Computed values

formula & symmetry & case & method & remark & result \\
\hline
Fe2CoPd & P4/mmm & - & SevenNet-0 (machine-learned potential) & - & formation energy 0.02 eV per atom \\
ordered Zn0.5Cd0.5Al2O4 & F-43m & - & GGA-PBE & - & density 4.742 g/cm³; mean distance to the nearest neighbour 1.958 Å; lattice constant a 8.337 Å; mean distance from Cd to its 4 nearest neighbours 2.097 Å; mean distance from Zn to its 4 nearest neighbours 2.021 Å \\
Pb2Ir2O7 pyrochlore & - & neutral interstitial iridium (Ir_i), supercell size: 44 atoms & GGA-PBEsol & - & calculated gap between filled and empty levels 0.000 eV \\
Mn6TeSe5 & R32 & - & GGA-PBE & - & lattice constant a 6.644 Å; lattice constant c 18.61 Å \\
In2B & Pnnm & - & RPBE+D3 & - & density of states within about 0.2 eV of the Fermi level 0.325 states/eV per atom \\
HfAl2CdO6 & P-3m1 & silver-on-cadmium substitution (AgCd), 1/4 substitution & GGA-PBE & - & substitution energy 2.86 eV \\
NiTiSi2 & Pmm2 & zinc-on-silicon substitution (ZnSi) (site 1 of 2), 1/16 substitution & GGA-PBE & - & substitution energy 0.01 eV \\
Fe2GeSi & P21 & (001) surface, 9.2 Å film & GGA-PBE & - & density of states within about 0.2 eV of the Fermi level 0.798 states/eV per atom; spin polarisation near the Fermi level -48.04 %; largest spin moment on one atom 2.128 μB \\
FeCo3 & Pm-3m & neutral missing cobalt atom (VCo), iron-rich, 32 atoms/cell & SevenNet-l3i5 (machine-learned potential) & - & formation energy 1.45 eV \\
NbTaO5 & Pmm2 & neutral niobium-on-tantalum antisite defect (NbTa), 28-atom host supercell, chemical potentials taken from the elemental phases & PET-MAD-S 1.6 (machine-learned potential) & - & formation energy 0.74 eV \\
thortveitite-type lutetium pyrosilicate & - & (110)-oriented surface, 10.6 Å slab & HSE06@PBE & - & electron affinity 2.11 eV \\
NiFe2Co3P4 & Pmm2 & - & LDA & doubtful: it includes the strain energy of another functional's geometry & energy of mixing from Co3Ni3P4 and Co3Fe3P4 in the Pmm2 structure -22.74 meV/atom \\
TiHf2S6 & C2/m & neutral missing sulfur atom (VS) (next to 1 Hf and 2 Ti), supercell size: 27 atoms & r2SCAN+D3(BJ) & - & net spin moment of the cell 1.998 μB; largest spin moment on one atom 0.619 μB \\
ordered In0.5Ga0.5S0.5Se0.5 & Cm & 2D sheet, 1-layer & PBE0@PBE & - & calculated band gap 3.36 eV \\
AlBN2 & P3m1 & neutral missing aluminum atom (VAl), biaxially strained by -1% in the (0001) plane, cell of 36 atoms & GGA-PBE & - & net spin moment of the cell 3 μB; largest spin moment on one atom 0.690 μB \\
ordered Sn0.5Ge1.5SiN4 & Pm & antimony-on-silicon substitution (SbSi) (site 1 of 2), 1/4 substitution & GGA-PBEsol & - & substitution energy 4.92 eV \\